DFT results

Formula, Symmetry, System, Method, Remark, Result
Ni3Al, Pm-3m, "random substitution of aluminum by nickel, 12% of Al sites or 2.9 defects per 100 total sites, initial magnetic moments parallel", r²SCAN on PBEsol geometries, "any ferromagnetism of this host is weak, and may not be real; this functional tends to overestimate metals' moments", "electronic density of states at the Fermi energy, N(EF) 0.64 states/(eV atom)"
Rh, Fm-3m, "random substitution of rhodium by iridium, 25.0 for every 100 atomic sites of the perfect crystal", LDA on PBEsol geometries, -, "electronic density of states at the Fermi energy, N(EF) 1.1 states/(eV atom)"
Cu, Fm-3m, "freestanding 1.14 nm thick membrane with (110) surface orientation, made, 9 atomic layers thick, top surface covered by an ordered oxygen overlayer at 5.5 atoms nm⁻²", RPBE on rescaled r²SCAN geometries, -, Fermi-level DOS normalized per conductor atom 0.343 states/(eV atom)
Al3Ir, P6_3/mmc, "freestanding 0.85 nm thick membrane with (11-20) surface orientation, made, 4-atomic-layer-thick film", PBEsol + non-self-consistent spin-orbit coupling on rescaled r²SCAN geometries, -, "electronic density of states at the Fermi energy, N(EF) 0.278 states/(eV atom)"
Pt2Si, I4/mmm, "free-standing [110] NW (diameter 0.65 nm), 12 atoms per unit cell, composition Pt8Si4", PBEsol on rescaled r²SCAN geometries, partly reconstructed from the ideal cut, Fermi-level density of states D(EF) after broadening (EF lying in the energy gap) 0.261 states/(eV atom)
Al, Fm-3m, "random substitution of aluminum by antimony, 12.0 for every 100 atomic sites of the perfect crystal", GGA-PBEsol, "a cell changed shape, which a film might not allow", "electronic density of states at the Fermi energy, N(EF) 0.44 states/(eV atom)"
Ru2Al3, I4/mmm, "free-standing [110] NW (diameter 0.63 nm), 10 atoms per unit cell, composition Al6Ru4", r²SCAN, "magnetic here, unlike the bulk, perhaps spuriously", "electronic density of states at the Fermi energy, N(EF) 0.468 states/(eV atom)"
OsSi, Pm-3m, "free-standing 2.97 nm thick (111) film, 35 atomic layers, both faces Si-terminated", r²SCAN, -, "electronic density of states at the Fermi energy, N(EF) 0.153 states/(eV atom)"
NiAl, Pm-3m, "random substitution of nickel by chlorine, 2.8 defects per 100 lattice sites, i.e. 6% of the Ni sublattice", GGA-PBEsol, -, "electronic density of states at the Fermi energy, N(EF) 0.37 states/(eV atom)"
Al3Hf, I4/mmm, "free-standing [001] NW (diameter 0.94 nm), D0₂₂ structure, 36 atoms per repeat, Al27Hf9", PBEsol + non-self-consistent spin-orbit coupling on rescaled r²SCAN geometries, partly reconstructed from the ideal cut; a lower structure may have been missed, "electronic density of states at the Fermi energy, N(EF) 0.535 states/(eV atom)"